First-principles data

ZrO2:(Lu,Ta) in the polar Pca2₁ phase, on 3.12% and 3.12% of cation sites respectively (fully relaxed Zr30LuTaO64 supercell, one special quasi-random structure) was studied in r2SCAN+rVV10, where its mean Born effective charge of Lu equals 3.95 e, its mean Born effective charge of Zr equals 5.38 e, its mean Born effective charge of Ta equals 6.31 e and its mean Born effective charge of O equals -2.68 e.

A surface Hf atom (bonded to 6 O, and to O of the adsorbate; 3.3 Å below the adsorbate-free surface's top heavy atom) beside intact adsorbed Si(OEt)4 on amorphous HfO2 with 6.7 OH groups/nm² (coverage = 0.84/nm2) was studied in r2SCAN ΔSCF on r2SCAN+rVV10 geometries (remark: its lab check passed, but had no case like this; one small patch, and a learned potential made the glass; a bond of the surface opens; less sure for a transition metal in a compound), where its core-level Hf 4f7/2 binding-energy shift (relative to the substrate's own line) equals 0.46 eV, its initial-state part of the Hf 4f7/2 shift (relative to the substrate's own line) equals 0.42 eV and its final-state (screening) part of the Hf 4f7/2 shift (relative to the substrate's own line) equals 0.04 eV.

rock-salt-structured MgO with Mg-site Be substitution (4 in 16 f.u.) (one quasi-random cell, (001) film clamped to the lattice of TiN, space group P1, pseudocubic axes a ≤ b) was studied in PBEsol on r2SCAN+rVV10 geometries (remark: not checked against measurements), where its mean Born effective charge of Be along a equals 1.82 e, its mean Born effective charge of Be along b equals 1.85 e, its mean Born effective charge of Be along c equals 1.83 e, its mean Born effective charge of Mg along a equals 1.99 e, its mean Born effective charge of Mg along b equals 1.99 e and its mean Born effective charge of Mg along c equals 1.97 e.

An O vacancy (charge +1; the missing O was bonded to 2 Ga and 1 Zn; nearest metals Ga at 1.8 Å, Ga at 1.8 Å, Zn at 2.1 Å, Ga at 2.9 Å and Zn at 3.5 Å) in amorphous In-Ga-Zn oxide (In:Ga:Zn = 1:3:2) was studied in HSE06 on r2SCAN geometries (remark: not checked against measurements; a learned potential made the glass; this form is never the stable one in HSE06), where its standard deviation of the whole ESR pattern from In, Ga and H hyperfine splittings equals 42.4 mT, its standard deviation of the whole ESR pattern from In, Ga and H hyperfine splittings (without the nucleus that adds most) equals 19.7 mT and its participation ratio of the spin (as a share of a cell of about 170 atoms) equals 0.052.

Within RPBE on rescaled rev-vdW-DF2 geometries, substitutional Mo on one Si site 1.5 Å below the Si-terminated IrSi(011) surface (axis convention b < a < c) (remark: the same calculation in rev-vdW-DF2 missed its lab check on pure metals; a whole plane shifted sideways, so it may depend on the slab's size; reference state: a whole plane shifted sideways, so it may depend on the slab's size) is found to have a segregation energy (from the like site 4.5 Å deep, negative if this site is favored) of -0.04 eV.

The reaction AlEt3 → AlEt2* + Et* (AlEt3 = triethylaluminium) at a full inhibitor layer of (dimethylamino)trimethylsilane (bound by SiMe3(NMe2) → SiC5H14N* + ½ H2; 2.0 per nm²) on clean Mo(110) (1.54 nm² supercell, gas pressure 10 Pa) was studied in transition-state theory on r2SCAN+rVV10 (remark: not checked against measurements; the inhibitors move aside, over an unknown barrier; with estimated vibrations), where its log10 of the net rate per site in s⁻¹, ignoring competing reactions (150 °C) equals 4.4, its log10 of the net rate per site in s⁻¹, ignoring competing reactions (250 °C) equals 4.3 and its log10 of the net rate per site in s⁻¹, ignoring competing reactions (350 °C) equals 3.8.

An O atom (bonded to 3 In and 1 Zn; 2.88 Å from the defect) at interstitial H (charge +1; as a hydroxyl; nearest metals Zn at 2.2 Å, In at 2.5 Å, In at 2.5 Å, Zn at 2.7 Å and In at 2.8 Å) in a-In-Zn-O (cation ratio In:Zn = 5:1) was studied in HSE06 on r2SCAN geometries (remark: such values missed their lab check; a learned potential made the glass), where its quadrupole coupling C_Q of ¹⁷O equals 5.24 MHz.

An F atom (in F5Mo; bonded to Mo; one of 5 alike) of reacted MoF6 (split into CH3F5Mo (with CH3 from the slab, with no bond to the surface) and F (on Si)) on amorphous SiO2 with 2.1 OSiMe3 and 2.1 OH per nm² (coverage = 0.69/nm2) was studied in r2SCAN ΔSCF on r2SCAN+rVV10 geometries (remark: not checked against measurements; one small patch, and a learned potential made the glass; the surface is metastable, as it has a lower form; other products may be lower), where its initial-state part of the F 1s shift (relative to F bonded to Mo in gaseous MoF6) equals -1.62 eV.

Within r2SCAN+rVV10, a free-standing (001) film of 10 cation layers cut from rutile (P42/mnm) TiO2 (in-plane lattice relaxed, with areas as cut, bare) (remark: not checked against measurements; these methods wrongly put other TiO2 phases below rutile) is found to have an energy relative to the bulk rutile (P42/mnm) phase of 436.7 meV per cation.

Within ωB97M-V//PBE0-D3(BJ), the gas-phase reaction AuMe3(CO) → AuMe3 + CO (remark: this method missed its lab check) is found to have a bond dissociation enthalpy at 298 K of 93.4 kJ/mol, a Gibbs energy of reaction at 298 K and 1 bar of 46 kJ/mol, a Gibbs energy of reaction at 500 K and 1 bar of 13 kJ/mol and a Gibbs energy of reaction at 700 K and 1 bar of -19 kJ/mol.

Hf0.5Zr0.5O2:Ga (6.25 cat%) in the monoclinic P21/c phase with compensating V_O on 1.56% of sites (epitaxially strained to the (001) plane of the polar phase at -2% biaxial strain, in its own lowest-energy orientation, single Hf15Zr15Ga2O63 SQS) was studied in PBEsol (remark: not checked against measurements), where its energy relative to the polar Pca21 film equals -41.7 meV per formula unit.

Within RPBE on r2SCAN geometries, amorphous Ta36Si14N50 with one Ta atom replaced by V (averaged over sites) (remark: not checked against measurements; a learned potential made the glass; only 1 site gave a value; sites were chosen for an easy hop of the host's atom) is found to have a binding energy to a neighbouring Ta vacancy (positive if they attract) of -0.74 eV, a barrier to hop into a neighbouring Ta vacancy of 0.73 eV and an activation energy of the vacancy hop relative to Ta's own (barrier difference less binding) of 0.45 eV.